Computed values

formula; system; theory; remark; shift of the vacuum level from the unmodified surface (against the potential deep in the slab) [eV]
rearranged, initially bare monoclinic ZrO2(001) surface at an adsorbed HF coverage of 0.9 nm⁻²; in-plane supercell area: 1.07 nm2; RPBE//r2SCAN+rVV10; -; -0.38
hydroxylated α-Al2O3(1-102), with 4.1 terminal OH and 4.1 bridging OH per nm², after adsorbing 4.9 HCl per nm²; in-plane supercell area: 1.22 nm2; rev-vdW-DF2//r2SCAN+rVV10; the starting surface has a lower form; 1.35
4H-SiC(000-1) terminated by one H per top-layer C atom, after adsorption of 6.1 HF nm⁻²; in-plane supercell area: 0.98 nm2; r2SCAN+rVV10; "a rebuilt layer, which a real surface needn't reach; on the hexagonally stacked one of this polytype's two terraces; this method missed its lab check on level shifts"; 1.47
Cl-adsorbed Ge(100) (θ = 9.4 Cl/nm², clean starting surface: p(2×2), buckled dimers); in-plane supercell area: 1.28 nm2; RPBE//r2SCAN+rVV10; "a rebuilt layer, which a real surface needn't reach; r2SCAN+rVV10 missed its lab check on level shifts"; 1.49
S-adsorbed Si(100) (θ = 10.2 S/nm², clean starting surface: p(2×2), buckled dimers); in-plane supercell area: 1.18 nm2; HSE06//r2SCAN+rVV10; "a rebuilt layer, which a real surface needn't reach; r2SCAN+rVV10 missed its lab check on level shifts"; 0.81
structurally rearranged amorphous SiO2 carrying free OH groups after adsorbing 1.4 HF molecules per square nanometer; in-plane supercell area: 1.45 nm2; r2SCAN+rVV10; "a rebuilt layer, which a real surface needn't reach; one patch of a glass that a learned potential made"; 0.07